Simulation summary

Compound & Symmetry & System & Method & Remark & Result \\
\hline
Ca$_{16}$SCl$_{31}$ & R3m & - & LDA & - & largest spin moment on one atom 0.769 μB \\
CrPS$_4$ & C2/m & 2D form, layer count 2 & HSE06 & - & largest spin moment on one atom 3.065 μB \\
CrSiTe$_3$ & - & 2D form & PBEsol & - & largest spin moment on one atom 2.807 μB \\
H$_4$FeMnO$_4$ & P2/m & 2D form, 1-layer slab & r2SCAN+rVV10 & not the ground state & largest spin moment on one atom 4.267 μB \\
Ba$_4$AlFeNb$_2$O$_{12}$ & Amm2 & - & TPSS & doubtful & largest spin moment on one atom 0.991 μB; energy of mixing from Ba2FeNbO6 and Ba2AlNbO6 in the Pmm2 structure 29.62 meV/atom \\
cubic perovskite SrTiO$_3$ & - & neutral Sr monovacancy (VSr), simulation box of 35 atoms & PBE & - & largest spin moment on one atom 0.132 μB \\
Ga$_3$FeO$_6$ & R3 & - & PBE+U & - & largest spin moment on one atom 4.201 μB \\
MoSn$_2$ & P6$_2$22 & neutral Sn monovacancy (VSn), simulation box of 27 atoms & AM05 & - & largest spin moment on one atom 0.014 μB \\